{"compound": "Ca3Al2As4", "space_group": "C2/c", "system": "Si on Al's site", "method": "r2SCAN with HSE06 band edges", "photoluminescence linewidth at 300 K for recombination of a valence-band hole with the defect in charge state 0 [eV]": 0.29}
{"compound": "ZnGaInO4", "space_group": "P2/m, no. 10", "system": "H_{i}, long-range-ordered alloy", "method": "hybrid DFT (HSE06)", "remark": "shallow levels aren't counted", "charge state stable across the entire band gap [e]": 1}
{"compound": "Ga6Ba2O11", "space_group": "Pnnm, no. 58", "system": "C_{O}, Wyck. 8h, x/a = 0.14, y/b = 0.95, z/c = 0.16", "method": "r2SCAN with HSE06 band edges", "remark": "further charges may be stable", "unpaired-spin count for q = +4": 0.00, "unpaired-spin count for q = +2": 0.00, "unpaired-spin count for q = 0": 2, "unpaired-spin count for q = -1": 1, "unpaired-spin count for q = -2": 0.00}
{"compound": "petedunnite (ZnCaSi2O6)", "space_group": "C2/c, no. 15", "system": "N_{O}, Wyckoff position 8f (0.15, 0.02, 0.01)", "method": "DD-RSH-CAM", "(0/+) defect level above the top of the valence band [eV]": 1.99, "(0/+) defect level below the bottom of the conduction band [eV]": 6.34, "(−/0) defect level above the top of the valence band [eV]": 3.42, "(−/0) defect level below the bottom of the conduction band [eV]": 4.91}